Calculated properties

r²SCAN ΔSCF on r²SCAN+rVV10 geometries run on beta-Si₃N₄ (0001) (clean surface), surface N atom (bonded to 3 Si, and to Al of the adsorbate; level with the adsorbate-free surface's top heavy atom) beside intact adsorbed AlMe3, coverage 0.67 × 10¹⁴ cm⁻² (remark: its lab check passed, but had no case like this; the surface is metastable, as it has a lower form; at best metastable, as a reacted form is lower) finished: core-level N 1s binding energy (from the vacuum level of the adsorbate-free surface, calibrated to one measured line) = 403.90 eV, core-level N 1s binding-energy shift (relative to the substrate's own line) = 1.27 eV, initial-state part of the N 1s shift (relative to the substrate's own line) = 1.35 eV, final-state (screening) part of the N 1s shift (relative to the substrate's own line) = -0.08 eV
HSE06 ΔSCF on r²SCAN+rVV10 geometries run on hydroxylated α-cristobalite SiO₂(101) (single silanols, 4.9 OH/nm²), N atom (in H3N2Ru; bonded to H, N and Ru; accepting an H bond from O) of the adsorbed product of the step O-Ru(C5H5)* + N2H4 → O-Ru(NHNH2)* + CpH (earlier: RuCp2 binds at O-H and loses Cp as CpH), coverage 0.61 × 10¹⁴ cm⁻² (remark: its lab check passed, but had no case like this; the product may have lower forms) finished: core-level N 1s binding energy (from the vacuum level of the adsorbate-free surface, calibrated to one measured line) = 405.37 eV